Crystal, Space group, Case, Functional, Remark, Bulk modulus K [GPa], experimental value
NaTaO2, "P63/mmc, No. 194", -, DFT-PBEsol, -, 167, -
LuAsSb, "P4/nmm, No. 129", -, DFT-PBEsol, -, 74, -
Cu3Se2, R32, -, hybrid DFT (HSE06), -, 68, -
Nb3Ni2, P63/mmc, -, hybrid DFT (HSE06), -, 180, -
MgSc2GeO6, "R3, No. 146", -, DFT-PBEsol, -, 168, -
MnLi4Au, "Cmmm, No. 65", -, SevenNet-l3i5 (machine-learned potential), not the ground state, 51, -
Mg4MnPd5, "P4/mmm, No. 123", -, SevenNet-l3i5 (machine-learned potential), not the ground state, 120, -
TlPtF3, "Pm-3m, No. 221", -, DFT-PBEsol, -, 87, -
Ti2Cu3Ru, "Cmmm, No. 65", -, DFT (r2SCAN), -, 165, -
KIrTe2, P-3m1, -, GAM, -, 41, -
Hf2Zr2C3O, R-3m, at 15 GPa, hybrid DFT (HSE06), -, 292, -
Mg5NbO6, C2/m, -, PET-OMat-S (machine-learned potential), -, 144, -
Ba5Mg, "P4/mmm, No. 123", -, DFT (r2SCAN), -, 9, -
chalcopyrite AgInSe2, I-42d, -, DFT-PBEsol, -, 54, bulk modulus 42 GPa (chalcopyrite)
NaTiSe2, "C2/c, No. 15", -, PET-OMat-S (machine-learned potential), -, 15, -
HgCd3S3Te, "R3m, No. 160", -, DFT (r2SCAN), -, 54, -
IrCo2Ni2Si10, "R3m, No. 160", -, MACE-MPA-0 (machine-learned potential), -, 180, -
In4AlPBi4, "Imm2, No. 44", -, PET-OMAD-S (machine-learned potential), -, 40, -
SrCoSb, "P63/mmc, No. 194", -, DFT-PBEsol, -, 64, -
RbLaSe2, "R-3m, No. 166", using the RbLaS2 cell parameters, PET-OMAD-S (machine-learned potential), -, 52, -
La4Au3Pb, "Pmm2, No. 25", using the La4Au3Ge cell parameters, DFT-PBEsol, -, 85, -
Y3NbO7, "Pnma, No. 62", -, DFT-PBEsol, -, 138, -
Co3Pt2Fe3, "R-3m, No. 166", -, EAM (force field), -, 248, -
Si3CS8, "C2, No. 5", -, DFT-PBEsol, -, 25, -